Y2TeS (R3m) by DFT-LDA => average DOS within approximately ±0.2 eV of the Fermi level 0.168 states/eV per atom, mean Fermi speed 3.399 10⁵ m/s, relative energy vs. the P63/mmc polymorph 19.36 meV/atom, modulus of rigidity (Hill average) 54.01 GPa, aggregate Young's modulus Y (VRH) 135.2 GPa, ν (Hill average) 0.252
Ni2AgS4 (P2/m), -2.4% biaxial strain in the (001) plane by PBEsol+DMFT => maximum long-time d-shell magnetic moment in the paramagnetic phase 0.116 μB, max. d-shell μ_inst 1.114 μB, m*/m_band 1.129
rock-salt chromium monocarbide by DFT-LDA => average DOS within approximately ±0.2 eV of the Fermi level 1.087 states/eV per atom, mean Fermi speed 2.880 10⁵ m/s, spin polarization around the Fermi energy 33.52 %, highest spin moment of any atom 0.517 μB
RuIrCo (P3m1), at 4 GPa by optB88-vdW => calculated bandgap energy 0.00 eV
Ga2CuIr2FeTi2 (P-4m2), P-4m2 atomic arrangement with 67% mixed pairs by optPBE-vdW (remark: doubtful) => spin polarization around the Fermi energy 18.79 %, highest spin moment of any atom 1.155 μB
C16H8N2 (P-1), at 2 GPa by SCC-DFTB+LJ (tight binding) (remark: doubtful) => average electron effective mass 7.05 m₀
Sn4AuAg2 (C2/m) by PET-OMat-S (machine-learned potential) => frequency of the lowest Γ-point optical mode (negative values denote imaginary frequencies) 26.52 cm⁻¹
strontium trisulfide (Aea2), +2.4% (001) biaxial strain by DFT-LDA => average electron effective mass 0.65 m₀
Rh5Co (P4/mmm) by r²SCAN (remark: doubtful: it includes the strain energy of another functional's geometry) => ΔEf 0.03 eV atom⁻¹
Ga2Pb2O5 (Immm), in the Pb2Al2O5 lattice by GW (G0W0@HSE06) => calculated minimum direct band gap 3.914 eV
NiCN2 (Cmcm) by MS1 => calculated bandgap energy 1.91 eV
LaTiNO2 (Pmma) by MACE-MPA-0 (machine-learned potential) => ΔEf -2.79 eV atom⁻¹
silver orthothiophosphate (Pmn21), -3.6% [010] uniaxial strain by PBEsol+D3 => average electron effective mass 0.22 m₀
Nb5Ni (Cmmm) by r²SCAN => average DOS within approximately ±0.2 eV of the Fermi level 0.952 states/eV per atom
Ti6C3N2 (C2/m), -2% biaxial strain in the (010) plane by r²SCAN => longest C bond length in the first coordination shell 2.173 Å, lattice strain perpendicular to the (010) planes 1.078 %
C6H2B2Cl2O4 (P-1) by DD-r²SCANH => calculated minimum direct band gap 6.243 eV
Al8Pt3Pd (Pm-3m) by PBEsol+SOC (remark: doubtful) => average DOS within approximately ±0.4 eV of the Fermi level 0.340 states/eV per atom
RhTi4Al5 (P4/mmm) by HSE => ΔEf -0.61 eV atom⁻¹
C8H2Cl4O4 (C2/m), at p = 4.5 GPa by HSE06+D3 => calculated bandgap energy 4.29 eV
HgMgSi2P4 (I-4) by DFT-LDA => average electron effective mass 0.27 m₀
SnCuNiPd (Pmmm) by GGA-PBEsol => frequency of the lowest Γ-point optical mode (negative values denote imaginary frequencies) 114.6 cm⁻¹
Cs2SnCl5Br (I4mm) by r²SCAN => crystal density 3.614 g cm⁻³, average nearest-neighbor distance ⟨dNN⟩ 2.756 Å, lattice parameter along the a axis 7.512 Å, unit cell dimension c 10.45 Å, average Sn-site bond length (6 nearest neighbors) 2.483 Å
ScAuIn5 (P4/mmm) by HSE => cell volume per atom 23.5 Å³/atom
C4H6N4O3S2 (P-1), at p = 6 GPa by rVV10 (remark: doubtful) => orientationally averaged effective hole mass (harmonic average) 3.987 m₀
diantimony trisulfide, 2D sheet, in the Sb2Se3 lattice by r²SCAN => average nearest-neighbor distance ⟨dNN⟩ 2.507 Å, distance between the outermost atomic planes 4.828 Å, mean radius of the first coordination shell around the sulfur site 2.792 Å
MoW2SiC4 (P3m1), P3m1 atomic arrangement with 40% mixed pairs by PBEsol+DMFT => maximum long-time d-shell magnetic moment in the paramagnetic phase 0.220 μB, max. d-shell μ_inst 1.753 μB, m*/m_band 1.070
N-diniobium pentoxide (C2/m), ε_biax = -3.6% in the (001) plane, all other strains zero by GGA-PBEsol (remark: doubtful: the cell isn't fully relaxed) => average electron effective mass 0.76 m₀; vs measured: Nb2O5 (α): electron mass = 4 m_e (oxygen-deficient, n-type, Seebeck effect)
PdRhV6 (Pm-3) by GGA-PBEsol => cell volume per atom 13.3 Å³/atom
ZnPd3La2Sb4 (P-4m2) by r²SCAN => average DOS within approximately ±0.2 eV of the Fermi level 0.344 states/eV per atom
Sc2Sr2O5 (P4/mmm) by rigid-ion Morse (force field) => modulus of rigidity (Hill average) 48.81 GPa, aggregate Young's modulus Y (VRH) 128.8 GPa, C11 219.6 GPa, C12 158.8 GPa, C13 50.58 GPa, C33 164.6 GPa
Hg2MgSe3 (P-3m1) by r²SCAN => lattice parameter along the a axis 4.013 Å, unit cell dimension c 9.830 Å, crystal density 8.023 g cm⁻³, average nearest-neighbor distance ⟨dNN⟩ 2.810 Å
InMn2Ta (P4/mmm) by v2-sregTM => average DOS within approximately ±0.2 eV of the Fermi level 0.559 states/eV per atom, mean Fermi speed 1.947 10⁵ m/s, spin polarization around the Fermi energy -55.32 %, highest spin moment of any atom 1.193 μB